With RPBE, we obtain for a single Zr atom adsorbed at an A-type, square-microfaceted step of Ag(111) (remark: the adatom is metastable, as it's lower once it enters or rearranges the surface; functionals disagree on its spin) a ΔE(terrace → step foot) of -0.790 eV.
With r²SCAN+rVV10, we obtain for a single Zn atom adsorbed at an A-type, square-microfaceted step of Ni(111) a ΔE(terrace → step foot) of -0.769 eV.
Calculations on an isolated Ru adatom at the A-type step (square microfacet) of Ru(0001), with every third edge site occupied by Mn with DFT-PBEsol (remark: the added element's arrangement is assumed) yield a ΔE(terrace → step foot) of -1.185 eV.
Calculations on an isolated Fe adatom at a close-packed step edge of Pt(100) with RPBE yield a ΔE(terrace → step foot) of -0.143 eV.
Calculations on a single Pt atom adsorbed at an A-type, square-microfaceted step of Ir(111) with r²SCAN+rVV10 yield a ΔE(terrace → step foot) of -1.314 eV.
With RPBE, we obtain for a single Hf atom adsorbed at an A-type, square-microfaceted step of Cu(111) (remark: the adatom is metastable, as it's lower once it enters or rearranges the surface) a ΔE(terrace → step foot) of -0.975 eV.
Calculations on an isolated Pd adatom at a close-packed step edge of Al(100) with RPBE yield a ΔE(terrace → step foot) of -0.209 eV.
With RPBE, we obtain for an isolated Mg adatom at a close-packed step edge of V(110) a ΔE(terrace → step foot) of -0.278 eV.
Calculations on an isolated Hf adatom at a close-packed step edge of Rh(100) with RPBE yield a ΔE(terrace → step foot) of -0.451 eV.